First-principles data

Hg4S2SeTe (I-4) by PET-MAD-S 1.6 (machine-learned potential) => bulk modulus B 48 GPa